Calculated properties

TiSn3S7Se [R3m, No. 160], -2% uniaxial strain along [0001] by PBEsol -> energy relative to the unstrained cell 2.303 meV/atom, uniaxial stress, positive in tension -1.556 GPa